First-principles data

CoHfIn₅ (P4/mmm), Cd atom occupying an In lattice site (12-fold site), 1/20 substitution / rev-vdW-DF2 / electronic density of states near the Fermi level (within about 0.4 eV) 0.462 states/eV per atom